## MgCoAl2 [Cmcm], (010) surface
DFT-r2SCAN results
remark: on (010), with the saddle 0.06 eV below the gas
barrier to splitting gaseous NH3 in r2SCAN: 0.00 eV